* Σ5 (210)[001] symmetric tilt GB in CsCl-type NiAl with Co on Al sites, GB solute coverage = 1.36 atoms nm⁻²: LDA + Landauer transport (remark: the same calculation in r2SCAN missed its lab check on pure metals' clean boundaries; what a magnetic solute adds depends strongly on the functional; the functionals differ on the solute's moment; may not be converged) specific resistance, ↑ spin channel only 1.67 fΩ m², spin-down resistance-area product 1.82 fΩ m²
* [1-210](10-16) symmetric tilt GB (tilt axis, then GB plane) in hcp Ti: PBEsol + Landauer transport (remark: the same calculation in r2SCAN missed its lab check; its magnetic state is unsure) specific resistance, ↑ spin channel only 4.33 fΩ m², spin-down resistance-area product 4.33 fΩ m²
* bcc Mo Σ9 (221)[1-10] symmetrical tilt grain boundary containing Mn, substitutional at Mo site, 3.36 solute atoms/nm²: r2SCAN + Landauer transport (remark: this method missed its lab check on pure metals' clean boundaries; the functionals differ widely on the added resistance; what a magnetic solute adds depends strongly on the functional; the functionals differ on the solute's moment; may not be converged) specific resistance, ↑ spin channel only 1.78 fΩ m², spin-down resistance-area product 1.63 fΩ m²
* Mn at the Σ5 (001) twist grain boundary in fcc Cu, substituting for Cu, 3.13 solute atoms per nm²: PBEsol + Landauer transport (remark: the same calculation in r2SCAN missed its lab check on pure metals' clean boundaries; what a magnetic solute adds depends strongly on the functional; may not be converged) specific resistance, ↑ spin channel only 0.331 fΩ m², spin-down resistance-area product 0.798 fΩ m²